DFT results

* reaction Zr(MeCp)2* → Zr(MeCp)* + (MeCp)* on Al-terminated D023-ZrAl3(110): RPBE//rev-vdW-DF2 (remark: this method puts whole depositions too far uphill) energy of reaction with all species adsorbed separately -0.77 eV
* the reaction MoI4* + SiH3* → MoI3* + SiH3I* on Si-terminated Mo5Si3(110): optB88-vdW//rev-vdW-DF2 (remark: this method puts whole depositions too far uphill) energy of reaction with all species adsorbed separately -0.94 eV